DFT results

monoclinic Zn2HgCd3S6 (Cm, no. 8), +2.4% uniaxial strain along [100], other dimensions held / PBE / electron effective mass m*: 0.11 mₑ
orthorhombic ScBaO2I (Cmcm, no. 63) / r²SCAN+D3(BJ) / electron effective mass m*: 0.63 mₑ
orthorhombic MoW2O9 (Cmmm, no. 65) / PBEsol (remark: doubtful: the gap is so narrow that the bands may be inverted) / electron effective mass m*: 0.22 mₑ
orthorhombic ordered Sn0.5Ge0.5Se (Pmc2_1, no. 26), -2% uniaxial strain along [100] / PBE / electron effective mass m*: 0.26 mₑ
orthorhombic Ti2HfPb3O9 (Pmm2, no. 25) / PBEsol (remark: doubtful) / electron effective mass m*: 1.11 mₑ
trigonal MgSr2BaGe2O8 (P-3m1, no. 164) / PBE+D3(BJ) / electron effective mass m*: 0.38 mₑ
orthorhombic GaSc2N3 (Immm, no. 71) / PBEsol / electron effective mass m*: 0.38 mₑ
kesterite SnCu2MgS4 / PBEsol / electron effective mass m*: 0.09 mₑ
cubic VCa3O4 (Pm-3m, no. 221) / PBEsol (remark: doubtful) / electron effective mass m*: 1.59 mₑ
monoclinic AlYSi2O7 (C2, no. 5) / PBEsol / electron effective mass m*: 0.48 mₑ
monoclinic SnCdSi2O6 (C2/c, no. 15), -1.2% biaxial strain in the (001) plane / r2SCAN / electron effective mass m*: 1.78 mₑ
tetragonal PbZrBa2O6 (P4/mmm, no. 123), +2% uniaxial strain along [001], other dimensions held / PBEsol / electron effective mass m*: 0.19 mₑ
hexagonal Zn3LuPAs2 (P-6m2, no. 187), +1% uniaxial strain along [0001], other dimensions held / LDA / electron effective mass m*: 0.09 mₑ
monoclinic In3GaSc2N6 (Cm, no. 8) / PBEsol / electron effective mass m*: 0.18 mₑ
zinc-blende InP (F-43m), -1.2% biaxial strain in the (001) plane / r2SCAN / electron effective mass m*: 0.08 mₑ; vs experiment: unstrained InP (zincblende, F-43m): electron mass 0.077 m_e (300 K)
ZnSn3O4 (P4mm) / optB88-vdW / electron effective mass m*: 0.50 mₑ
tetragonal ordered Al0.75In0.25N (I4/mmm, no. 139), +2.4% uniaxial strain along [001], other dimensions held / r2SCAN / electron effective mass m*: 0.34 mₑ
orthorhombic ordered MgPbSe0.5Te1.5 (Fmm2, no. 42) / GLLB-SC / electron effective mass m*: 0.45 mₑ
VNi2AlO6 (R3) / BLYP (remark: doubtful) / electron effective mass m*: 1.73 mₑ
rhombohedral AsI3 (arsenous iodide) (R-3, no. 148) / LDA / electron effective mass m*: 0.65 mₑ
monoclinic TaSbO5 (P2/m, no. 10) / PBEsol+U (remark: doubtful: the gap is so narrow that the bands may be inverted) / electron effective mass m*: 0.30 mₑ
rhombohedral ordered Mg1.5Zn0.5SiO4 (R-3m, no. 166), +0.8% biaxial strain in the (0001) plane / PBEsol / electron effective mass m*: 0.33 mₑ
monoclinic VTa3O10 (Pm, no. 6), at 9 GPa / WC (remark: doubtful) / electron effective mass m*: 1.22 mₑ
orthorhombic Bi2WO6 (bismuth tungsten oxide) (Cmce, no. 64), -1% uniaxial strain along [001] / PBEsol (remark: doubtful) / electron effective mass m*: 0.33 mₑ
Li2BiNbO6 (R-3) / PW91 / electron effective mass m*: 0.72 mₑ
rhombohedral ordered Ge1.5Si1.5N4 (R-3m, no. 166), +0.5% biaxial strain in the (0001) plane / RPBE / electron effective mass m*: 0.33 mₑ
monoclinic GeSi11 (Cm, no. 8) / GFN1-xTB (tight binding) (remark: doubtful) / electron effective mass m*: 0.36 mₑ
LiC (Immm) / GLLB-SC (remark: doubtful) / electron effective mass m*: 0.78 mₑ
trigonal ordered In0.75Ga0.25Se0.75S0.25 (P3m1, no. 156), at 2 GPa / PBEsol+D3 / electron effective mass m*: 0.07 mₑ
monoclinic Y2SiGeO7 (Cm, no. 8), -1% uniaxial strain along [010] / PBEsol / electron effective mass m*: 0.47 mₑ
WSSe, 2D sheet, +1% uniaxial strain along a shortest lattice vector / r2SCAN / electron effective mass m*: 0.30 mₑ
ZnCdSn2O6 (Cm), -2.25% uniaxial strain along [001], other dimensions held / PBE / electron effective mass m*: 0.21 mₑ